Calculations on neutral Cᵢ in hafnium tantalum nitride (Hf₃TaN₄) [No. 25] (32-atom cell) with MS-B86bl yield a density of states within about 0.4 eV of the Fermi level of 0.278 states/eV per atom. With r2SCAN meta-GGA, we obtain for neutral V_Cu in Ra₂CuPoO₆ [No. 225] (40-atom cell) a density of states within about 0.4 eV of the Fermi level of 0.424 states/eV per atom. With r²SCAN+rVV10, we obtain for neutral V_Ta (14-fold site) in zirconium tantalum silicide (Zr₂Ta₃Si₄) [No. 14] (36-atom cell) a density of states within about 0.4 eV of the Fermi level of 0.334 states/eV per atom. With r²SCAN+SOC, we obtain for Nb₂W₂S₇Te [No. 1] a density of states within about 0.4 eV of the Fermi level of 0.449 states/eV per atom. Calculations on neutral V_Pd (site 1 of 4) in intermetallic Pt₂Pd₈Sn [No. 2] (33-atom cell) with r2SCAN meta-GGA yield a density of states within about 0.4 eV of the Fermi level of 1.065 states/eV per atom. Calculations on ThSiSe [No. 139] with HSE06 hybrid DFT (remark: doubtful) yield a density of states within about 0.4 eV of the Fermi level of 0.115 states/eV per atom. With r²SCAN+rVV10, we obtain for intermetallic LaCoAl [No. 14] a density of states within about 0.4 eV of the Fermi level of 0.637 states/eV per atom. With v2-sregTM, we obtain for neutral V_W in intermetallic WAl₅ [No. 2] (36-atom cell) a density of states within about 0.4 eV of the Fermi level of 0.296 states/eV per atom. Calculations on neutral V_Y (4-fold site) in intermetallic Y₅Ir₄In [No. 123] (40-atom cell) with r²SCAN+SOC yield a density of states within about 0.4 eV of the Fermi level of 0.447 states/eV per atom. With r²SCAN+D3(BJ), we obtain for vanadium sulfide (VS₂) [No. 63] a density of states within about 0.4 eV of the Fermi level of 0.274 states/eV per atom, a spin polarisation near the Fermi level of -52.46 % and a largest spin moment on one atom of 0.947 μB. Calculations on In_Ag (next to 2 Ag and 11 Co) in intermetallic Co₅NiAg₂ [No. 8] (1 in 6) with HSE06 hybrid DFT (remark: doubtful: the cells may be in different spin or electronic states, so their differences needn't come from the stated change) yield a density of states within about 0.4 eV of the Fermi level of 0.251 states/eV per atom, a spin polarisation near the Fermi level of -16.50 %, a net spin moment of the cell of 31.3 μB and a largest spin moment on one atom of 2.154 μB. With DFT (PBEsol), we obtain for Mg3ScZr2 [C2/m] a density of states within about 0.4 eV of the Fermi level of 0.912 states/eV per atom. Calculations on neutral Sc_Ni in intermetallic ScNi₂Au [No. 123] (32-atom cell) with r²SCAN+rVV10 (remark: doubtful) yield a density of states within about 0.4 eV of the Fermi level of 0.334 states/eV per atom. Calculations on Be_Ni in L12 MnNi₃ (1 in 24) with r2SCAN meta-GGA yield a density of states within about 0.4 eV of the Fermi level of 0.614 states/eV per atom, a spin polarisation near the Fermi level of -28.31 %, a net spin moment of the cell of 43.2 μB and a largest spin moment on one atom of 3.634 μB. With DFT (PBEsol), we obtain for intermetallic CaCu₂Au₂Al₈ [No. 12] a density of states within about 0.4 eV of the Fermi level of 0.240 states/eV per atom. With vdW-DF-cx, we obtain for neutral Mg_Pd in intermetallic Mg₅Pd [No. 123] (24-atom cell) a density of states within about 0.4 eV of the Fermi level of 0.385 states/eV per atom. Calculations on Ca2Pd3AuAl4 [P-4m2] with HSE06 hybrid DFT yield a density of states within about 0.4 eV of the Fermi level of 0.403 states/eV per atom. With r²SCAN+rVV10, we obtain for neutral V_As in strontium scandium arsenide (SrScAs) [No. 129] (48-atom cell) a density of states within about 0.4 eV of the Fermi level of 0.806 states/eV per atom. With r2SCAN meta-GGA, we obtain for hafnium zirconium nitride (HfZr₂N) [No. 71] a density of states within about 0.4 eV of the Fermi level of 0.524 states/eV per atom. With r2SCAN meta-GGA, we obtain for Ge_C in α-Ta₂C [No. 164] (1 in 9) a density of states within about 0.4 eV of the Fermi level of 0.294 states/eV per atom. Calculations on GaAl4Se7 [Pmn21] with DFT-LDA (remark: doubtful: the average over energy may be far from the value at the Fermi level itself, and can even change the other way) yield a density of states within about 0.4 eV of the Fermi level of 0.229 states/eV per atom. Calculations on titanium tantalum vanadium carbide (TiTa₂V₃C₃) [No. 156] with MS2 yield a density of states within about 0.4 eV of the Fermi level of 0.545 states/eV per atom. Calculations on Sb_Al (site 2 of 2) in D022 VAl₃ [No. 139] (1 in 27) with DFT (PBEsol) (remark: doubtful: the average over energy may be far from the value at the Fermi level itself, and can even change the other way) yield a density of states within about 0.4 eV of the Fermi level of 0.468 states/eV per atom. With DFT (PBEsol), we obtain for neutral V_Ba in intermetallic Ba₂Mg₃Zn [No. 166] (24-atom cell) a density of states within about 0.4 eV of the Fermi level of 0.853 states/eV per atom. Calculations on a neutral O vacancy (next to 1 Nb and 1 Sc) in Ba3ScNb2O9 [P-3m1] (30-atom cell) with HISS yield a density of states within about 0.4 eV of the Fermi level of 0.215 states/eV per atom. Calculations on Lu substituting for Y in MgY2Sn9 [P4/mmm] (1 in 4) with HSE06 hybrid DFT yield a density of states within about 0.4 eV of the Fermi level of 0.404 states/eV per atom. Calculations on intermetallic Pt₈Sn [No. 139] with optPBE-vdW yield a density of states within about 0.4 eV of the Fermi level of 1.013 states/eV per atom. With HSE06 hybrid DFT, we obtain for Ag_Mo in intermetallic TiTa₂Mo₆ [No. 162] (1 in 18) a density of states within about 0.4 eV of the Fermi level of 0.572 states/eV per atom. Calculations on Ge_Al (3-fold site) in Ga₂Al₂N₃P [No. 160] (1 in 8) with r²SCAN+SOC yield a density of states within about 0.4 eV of the Fermi level of 0.121 states/eV per atom. Calculations on neutral V_Te in nickel indium telluride (Ni₂InTe) [No. 57] (32-atom cell) with optPBE-vdW yield a density of states within about 0.4 eV of the Fermi level of 0.596 states/eV per atom. With DFT (PBEsol), we obtain for neutral Xeᵢ in intermetallic LaRu [No. 194] (32-atom cell) (remark: doubtful) a density of states within about 0.4 eV of the Fermi level of 0.673 states/eV per atom. Calculations on neutral V_Zr (site 3 of 4) in hafnium zirconium titanium nitride (Hf₃Zr₄TiN₈) [No. 8] (48-atom cell) with r2SCAN meta-GGA yield a density of states within about 0.4 eV of the Fermi level of 0.299 states/eV per atom.